Simulation summary

Within HSE06, Ta3Ru [Fm-3m] (remark: doubtful: it includes the strain energy of another functional's geometry) is found to have a ΔH_f of -0.28 eV per atom.
Within GGA-PBEsol, Cd3 Se1 Te3 Zn1 [Cm, No. 8] is found to have a density of 5.846 g cm⁻³, a mean nearest-neighbour distance of 2.596 angstrom, a length of lattice vector a of 8.852 angstrom, a b-axis length of 8.879 angstrom, a c-axis length of 7.639 angstrom and a lattice parameter β (conventional cell) of 125.1 deg.